crystal & case & theory & remark & ⁷¹Ga NMR quadrupolar coupling parameter C_Q [MHz] \\
\hline
low-density a-InGaZnO$_{4}$ model with ρ = 5.53 g·cm⁻³ & Ga atom (bonded to 4 O; 3.54 Å from the defect) at interstitial H (charge -1; as a hydroxyl; nearest metals Zn at 2.4 Å, Zn at 2.4 Å, Ga at 2.5 Å, In at 2.9 Å and Ga at 2.9 Å) & HSE06 on r2SCAN geometries & such values missed their lab check; a learned potential made the glass; metals trap two of the electrons, and in HSE06 such forms are almost never as stable as charge +1; includes a lasting rearrangement of the glass & 14.0 \\